compound; space group; method; distance to the next valence band [eV]
WCu2Te4; P-42m, no. 111; r2SCAN+rVV10; 0.04